First-principles data

At the r2SCAN level, the Sr-Pd-Au-Ga compound Sr2PdAu4Ga3 in P-4m2 shows a formation energy per atom of -0.6 eV/atom.
According to r2SCAN, the rubidium bismuth vanadium oxide Rb3BiV2O8 in P-3m1 has an absolute value of the nuclear quadrupole coupling constant of vanadium of 3.07 MHz and a highest V NQR frequency of 0.658 MHz.
According to r2SCAN+rVV10, the barium tin sulfide Ba2SnS4 in P2_1/c has an average net Bader charge per Ba atom of 1.52 e, an average net Bader charge per Sn atom of 1.54 e and an average net Bader charge per S atom of -1.14 e.
According to r2SCAN, the silver palladium sulfide AgPd3S4 in P4_2/m has a Drude plasma frequency of 1.57 eV, a root mean square (RMS) electron velocity on the Fermi surface of 2.41 ×10⁵ m/s, an electrical resistivity times electron MFP of 55.5 ×10⁻¹⁶ Ω m², a smallest principal plasma frequency of 1.44 eV, a largest principal value of ωp of 1.63 eV and a resistivity × MFP along the best axis of 53.7 ×10⁻¹⁶ Ω m².
At the r2SCAN level, the Ti-Ir-Ga compound Ti3Ir2Ga in P4/mmm shows a Drude plasma frequency of 3.53 eV, a root mean square (RMS) electron velocity on the Fermi surface of 3.48 ×10⁵ m/s, an electrical resistivity times electron MFP of 14.8 ×10⁻¹⁶ Ω m², a smallest principal plasma frequency of 2.16 eV, a largest principal value of ωp of 4.05 eV and a resistivity × MFP along the best axis of 11.0 ×10⁻¹⁶ Ω m².
At the HSE06 level, KLaO6RaW in F-43m shows a calculated E_gap of 3.9 eV.
At the r2SCAN+rVV10 shifted to the HSE06 gap level, BrPoY in Pmmn shows a n(0) of 2.53, an electronic part of the relative permittivity (εel) of 6.38, a n at 589 nm of 2.90, a double refraction at long wavelengths of 0.406, a birefringence (λ = 589 nm) of 0.749 and a direct-transition absorption onset at α = 1 × 10⁴ cm⁻¹ of 2.37 eV.
According to r2SCAN, the Hf-Mn-Au compound HfMnAu4 in P4/mmm has a (ρλ)_max (worst transport axis) of 22.0 ×10⁻¹⁶ Ω m² and a spin polarization of the current of 29 %.